crystal; system; method; remark; result
monoclinic hafnium(IV) oxide; missing hafnium atom neighboring a hydrogen interstitial defect (v_Hf–Hᵢ), N↑ − N↓ equivalent to 1 μB at q = 0 and 0 μB at q = -1; HSE06; such barriers missed their lab check, and real ones can be far lower; "classical e⁻ capture barrier (CCD curve crossing, q_initial = 0) 1.04 eV; electron capture barrier from Marcus theory (initial charge state 0) 0.99 eV"
(101)-oriented alpha-cristobalite SiO₂ with a silanol number of 4.9 OH/nm2 (all single silanols); "reaction O-Sn(iPr)(NMe2)2* + NH3 → O-Sn(iPr)(NH2)(NMe2)* + HNMe2 (co-reactant's ligand exchange; following O-H* + Sn(iPr)(NMe2)3 → O-Sn(iPr)(NMe2)2* + HNMe2; the grafted Sn is bonded to one O of the surface), 1.63 nm² supercell"; r2SCAN+rVV10; not checked against measurements; "reactant adsorption energy (negative if bound) -0.67 eV; ΔE_rxn (separated reactants → separated products) 0.21 eV; reaction energy at the best site found, after byproduct desorption and relative to the separated reactants -0.08 eV; reaction energy from isolated reactants to adsorbed products (before desorption) -0.31 eV; energy required to desorb the gaseous product 0.52 eV"